Within r²SCAN+rVV10, orthorhombic MoSbO₄ (#33) is found to have a ρ of 5.98 g/cm^3, a formation energy with respect to competing phases of 19 meV per atom, an E_coh of 5.21 eV atom⁻¹ and a DOS at EF of 0.23 per eV per atom.
monoclinic MoTa₂N₅ (#5) was studied in r2SCAN meta-GGA, where its ρ equals 9.15 g/cm^3, its formation energy with respect to competing phases equals 139 meV per atom and its E_coh equals 6.56 eV atom⁻¹.
Sc3BSe6 (Pnma) was studied in r²SCAN+rVV10, where its ρ equals 4.49 g/cm^3, its formation energy with respect to competing phases equals 72 meV per atom and its E_coh equals 4.98 eV atom⁻¹.
Within r2SCAN meta-GGA, orthorhombic In₅Ru₂Mg₃ (#67) is found to have a ρ of 5.97 g/cm^3, a formation energy with respect to competing phases of 37 meV per atom, an E_coh of 3.13 eV atom⁻¹ and a DOS at EF of 0.47 per eV per atom.
monoclinic Hf₂ZnO₅ (#9) was studied in r2SCAN meta-GGA, where its ρ equals 8.32 g/cm^3, its formation energy with respect to competing phases equals 80 meV per atom and its E_coh equals 6.73 eV atom⁻¹.
triclinic WSnO₃ (#2) (no spin) was studied in r²SCAN+rVV10, where its ρ equals 7.59 g/cm^3 and its E_coh equals 5.88 eV atom⁻¹.
Within r2SCAN meta-GGA, orthorhombic Co₂MnB₂ (#65) is found to have a ρ of 6.99 g/cm^3, a formation energy with respect to competing phases of 158 meV per atom, an E_coh of 5.20 eV atom⁻¹ and a DOS at EF of 0.36 per eV per atom.
Within r²SCAN+U, trigonal InMn₂CuO₄ (#164) is found to have a ρ of 5.41 g/cm^3 and a formation energy with respect to competing phases of 53 meV per atom.
Within r²SCAN+rVV10, trigonal Sn₂Ge₂Sb₅ (#164) is found to have a ρ of 6.44 g/cm^3, a formation energy with respect to competing phases of 35 meV per atom, an E_coh of 3.20 eV atom⁻¹ and a DOS at EF of 0.24 per eV per atom.
CuNi3O4 (I4/mmm) was studied in r²SCAN+U, where its ρ equals 6.87 g/cm^3, its formation energy with respect to competing phases equals 66 meV per atom and its DOS at EF equals 0.30 per eV per atom.
Mg2AsBr (I-42d) was studied in r2SCAN meta-GGA, where its ρ equals 2.97 g/cm^3, its formation energy with respect to competing phases equals 171 meV per atom and its E_coh equals 2.87 eV atom⁻¹.
tetragonal GaMn₈CsGeSe₄ (#123) was studied in r2SCAN meta-GGA, where its ρ equals 4.53 g/cm^3, its formation energy with respect to competing phases equals 43 meV per atom and its E_coh equals 3.55 eV atom⁻¹.
hexagonal AlTi₃P₄ (#194) was studied in r²SCAN+rVV10, where its ρ equals 3.91 g/cm^3, its formation energy with respect to competing phases equals 158 meV per atom, its E_coh equals 5.11 eV atom⁻¹ and its DOS at EF equals 0.44 per eV per atom.
rhombohedral NbSc₂LaS₆ (#146) was studied in r²SCAN+rVV10, where its ρ equals 3.95 g/cm^3, its formation energy with respect to competing phases equals 106 meV per atom, its E_coh equals 5.80 eV atom⁻¹ and its DOS at EF equals 0.09 per eV per atom.
rhombohedral ordered Ga₀.₅Al₁.₅O₃ (#146) was studied in r2SCAN meta-GGA, where its ρ equals 4.67 g/cm^3, its formation energy with respect to competing phases equals 10 meV per atom and its E_coh equals 6.06 eV atom⁻¹.
monoclinic SrK₃F₅ (#11) was studied in r2SCAN meta-GGA, where its ρ equals 3.00 g/cm^3, its formation energy with respect to competing phases equals 27 meV per atom and its E_coh equals 4.31 eV atom⁻¹.
Within r²SCAN+rVV10, NiS (P42/mmc) (no spin) is found to have a ρ of 4.88 g/cm^3, an E_coh of 4.44 eV atom⁻¹ and a DOS at EF of 0.10 per eV per atom. Measurements on NiS (phase not stated) find a density of 5500 kg/m³ and a cohesive energy of 189 kcal/mol.
orthorhombic MnMoC (#31) was studied in r2SCAN meta-GGA, where its ρ equals 7.77 g/cm^3, its formation energy with respect to competing phases equals 44 meV per atom, its E_coh equals 5.56 eV atom⁻¹ and its DOS at EF equals 0.32 per eV per atom.
hexagonal Zn₁₁Ta₈ (#187) (no spin) was studied in r2SCAN meta-GGA, where its ρ equals 12.59 g/cm^3, its E_coh equals 4.36 eV atom⁻¹ and its DOS at EF equals 0.352 per eV per atom.
hexagonal Tc₄TaScBa₆O₁₈ (#186) was studied in r2SCAN meta-GGA, where its ρ equals 7.02 g/cm^3 and its E_coh equals 6.12 eV atom⁻¹.
Within r²SCAN+U, monoclinic FeVO₅P (#15) is found to have a ρ of 4.04 g/cm^3 and a formation energy with respect to competing phases of 5 meV per atom.
Within r²SCAN+U, Cu2ZnNiO5 (Pna21) is found to have a ρ of 6.11 g/cm^3 and a formation energy with respect to competing phases of 11 meV per atom.
rhombohedral Al₃NiO₆ (#146) was studied in r2SCAN meta-GGA, where its ρ equals 4.52 g/cm^3, its formation energy with respect to competing phases equals 42 meV per atom and its E_coh equals 5.95 eV atom⁻¹.
CaNi3Se4 (Pm-3n) was studied in r2SCAN meta-GGA, where its ρ equals 5.82 g/cm^3, its formation energy with respect to competing phases equals 221 meV per atom, its E_coh equals 3.89 eV atom⁻¹ and its DOS at EF equals 0.16 per eV per atom.